K3AuGe4 in Pmmn, V_Ge^{×} center (site 2 of 2), 32-atom cell
functional: HSE06@PBE
remark: doubtful
theoretical widest gap near the Fermi level: 0.707 eV